DFT results

r2SCAN meta-GGA predicts that Sc4CON2 [P4/mmm] (spin-orbit: if heavy) has a logarithmic average phonon frequency ω_log in r2SCAN, including any spin-orbit correction of 48.1 meV and a λ⟨ω²⟩ (r2SCAN, with any SOC correction) of 691 meV².